{"compound": "CF2 on clean α-Al2O3(1-102)", "system": "adsorbed without dissociation, 0.82/nm²", "method": "ωB97M-V//r2SCAN+rVV10", "remark": "not checked against measurements; at best metastable, as a reacted form is lower in r2SCAN+rVV10; a bond of the surface opens", "adsorption energy E_ads (negative = exothermic) [eV]": -1.25}
{"compound": "bare TiN(100) surface", "system": "surface N atom (bonded to 5 Ti, and to Ga of the adsorbate; 0.1 Å below the adsorbate-free surface's top heavy atom) beside the adsorbed product of the step GaMe3 → GaMe2* + Me*, adsorbate coverage of 0.86 per nm²", "method": "r2SCAN ΔSCF on r2SCAN+rVV10 geometries", "remark": "its lab check passed, but had no case like this; the program warned about the relaxation's electronic state; the product may have lower forms", "N 1s core-level binding energy relative to E_F (calibrated against one experimental peak) [eV]": 396.97, "N 1s core-level shift with respect to the substrate line [eV]": -0.24, "N 1s initial-state shift vs. the substrate line [eV]": -0.16, "screening component of the substrate-referenced nitrogen 1s binding-energy shift [eV]": -0.08}
{"compound": "HfF4 (100)", "system": "reaction Hf* + 4 F* + 2 N2H4(g) → Hf vacancy + HfF4(N2H4)2(g) at a top Hf atom (originally bonded to 6 F), periodic surface cell, 1.52 nm² in area", "method": "ωB97M-V//r2SCAN+rVV10", "remark": "not checked against measurements", "energy change of the overall reaction per etched atom [eV]": 1.38}
{"compound": "N adatom on Mo(321) already carrying 14.4 NH species/nm²", "system": "slab area 1.11 × 10⁻¹⁴ cm² per cell", "method": "rev-vdW-DF2", "remark": "this method missed its lab check on clean surfaces; the layer rearranges into a higher form than its reference, and a lower one may exist; the search may have missed a lower arrangement of the layer", "ΔE_f [NH3(g)/H2(g) reference] [eV]": -0.18, "adsorption energy difference from the bare surface (positive if weaker) [eV]": 0.67}
{"compound": "4H-SiC", "space_group": "P63mc, No. 186", "system": "antisite silicon on the carbon sublattice next to fluorine replacing carbon, 4H polytype, charge -1, on the C site with 4 Si at 1.89 Å, atom: C with 4 Si at 1.83 to 1.90 Å, 3.9 Å from the defect", "method": "PBEsol ΔSCF on r2SCAN geometries", "remark": "such values missed their lab check", "ΔE_B(C 1s) relative to the same site in the perfect lattice [eV]": -0.68, "C 1s core-level binding energy shift relative to the average over C sites in the perfect crystal [eV]": -0.71}
{"compound": "am-HfO2 with a surface OH concentration of 6.7 per nm²", "system": "surface O atom (bonded to H and Hf, and to Si of the adsorbate; accepting an H bond from O; level with the adsorbate-free surface's top heavy atom) beside intact adsorbed SiF2, adsorbate coverage of 0.84 per nm²", "method": "HSE06 ΔSCF on r2SCAN+rVV10 geometries", "remark": "its lab check passed, but had no case like this; one small patch, and a learned potential made the glass", "O 1s BE (vs. E_vac of the adsorbate-free surface, one-point calibration to experiment) [eV]": 537.37, "O 1s core-level shift with respect to the substrate line [eV]": 3.02}
{"compound": "additional Au atom in organosilicate glass (SiCOH) with a 25% fraction of CH2 bridging groups", "system": "charge state q = +1, lowest-energy site per supercell, averaged over supercells", "method": "r²SCAN", "remark": "this method missed its lab check; the glass is a bond-switching model", "nearest-neighbour distance from Au [angstrom]": 2.05}
{"compound": "β-Si3N4", "system": "magnesium replacing silicon next to hafnium replacing silicon, total spin moment of 1 μB in the +1 charge state and 0 μB in the 0 charge state, with a metastable structure in the 0 charge state", "method": "r²SCAN", "remark": "one charge would lose its carrier to a band; depends on the cell's size; such barriers missed their lab check, and real ones can be far lower", "classical h⁺ capture barrier (CCD curve crossing, q_initial = 0) [eV]": 0.12, "Marcus-theory energy barrier to hole capture, initial charge 0 [eV]": 0.12}